PBEsol (partly with r²SCAN force constants) + T-matrix and Boltzmann transport predicts that an yttrium substitutional on aluminum in α-aluminum(III) oxide (uncharged defects, concentration 1×10^20 cm^-3) (remark: the same calculation in r2SCAN missed its lab check) has a ⟨τph-def⁻¹⟩ at 2 THz of 1.6 ns⁻¹, a ⟨τph-def⁻¹⟩ at 3 THz of 26 ns⁻¹, a ⟨τph-def⁻¹⟩ at 4 THz of 220 ns⁻¹, a ⟨τph-def⁻¹⟩ at 6 THz of 120 ns⁻¹, a ⟨τph-def⁻¹⟩ at 8 THz of 120 ns⁻¹ and a ⟨τph-def⁻¹⟩ at 12 THz of 150 ns⁻¹.
r2SCAN predicts that a boron substitutional on silicon adjacent to an oxygen vacancy defect in quartz (silicon(IV) oxide) (P3221, #154) (charge 0, C1 symmetry, local vibrational mode: the highest of 4, mainly a stretch of O-B) (remark: its lab check passed, but had no case like this) has a harmonic vibrational frequency shift on substituting ¹⁰B for the defect's ¹¹B of 36.4 cm⁻¹ and a harmonic wavenumber shift Δν for ¹⁸O-for-¹⁶O substitution at one oxygen atom 1.36 Å from the defect's boron of -18.5 cm⁻¹.
scalar-relativistic r²SCAN predicts that a single gas-phase pair of neutral N and Rb atoms (CM-frame energies, classical scattering off the repulsive wall of the lowest electronic state found) (remark: not checked against measurements) has a transport cross section at 100 eV of 2.57 Å², a transport cross section at 300 eV of 1.52 Å², a transport cross section at 1000 eV of 0.703 Å² and a transport cross section at 3000 eV of 0.307 Å².
HSE06 on r²SCAN geometries predicts that the (111) coherent twin boundary in elemental silicon (Si) (Fd-3m, #227) (normal strain of −3% across the plane (negative = compressive), σ⊥ held at the resulting value and its work included, one per 34 Å in a periodic cell) (remark: not checked against measurements; a shift away from the gap comes only from the repetition) has a calculated BGN of -0.005 eV, a valence band edge shift with respect to the perfect crystal of -0.006 eV and a CBM shift relative to the perfect crystal of -0.001 eV.